AuAg9In2 (P4/mmm) was studied in AM05, where its density of states within about 0.4 eV of the Fermi energy equals 0.291 states/eV per atom.
Li4Br3Cl (Pm-3m) was studied in PET-MAD-S 1.6 (machine-learned potential), where its V/N equals 19.5 Å³ per atom.
Within PET-OMat-S (machine-learned potential), Fe2NiNO (I4mm) (remark: doubtful: it relaxed to a cell whose proportions differ from the given one's by over 8%) is found to have a second-order elastic constant C44 of 51.23 GPa.
baddeleyite-type TaNO (001) (t_film = 5.1 Å) was studied in DFT-PBE, where its conduction band minimum below the vacuum level equals 4.87 eV.
The point defect V_In⁰ in InGaAl2N4 (I-4) (32-atom supercell, referenced to the pure elements) was studied in PET-OMat-S (machine-learned potential), where its formation energy equals 5.26 eV.
TaMo2N3 (Pmm2) was studied in DFT-PBE, where its lattice parameter a equals 2.902 angstrom, its length of lattice vector b equals 8.604 angstrom and its c equals 5.029 angstrom.
A freestanding sheet of Bi2Sb4Se3Te6 (C2/m) (1L) was studied in PBEsol+D3(BJ), where its E_vac − E_VBM equals 4.98 eV.
Within rVV10, Sb substituting for Ta in Hf3TaSe7Te (P3m1) (1 in 4) is found to have a substitution energy of 1.07 eV.
Within DFT-r2SCAN, the point defect Fe_Re in hexagonal close-packed Re (on 1 of 36 sublattice sites) (remark: doubtful: it includes the strain energy of another functional's geometry) is found to have a substitution energy of 0.79 eV.
Al2AsP (P4/mmm) was studied in PBE+D3(BJ) (remark: doubtful), where its density of states within about 0.4 eV of the Fermi energy equals 0.333 states/eV per atom.
Within DFT-PBEsol, InGa2P2As (100) (Imm2) (t_film = 8.1 Å) (remark: doubtful: it includes the strain energy of another functional's geometry) is found to have a surface energy per unit area of 0.69 J/m^2.
A freestanding sheet of WMoS4 (Pmma) (1L) was studied in DFT (LDA), where its E_vac − E_VBM equals 5.87 eV.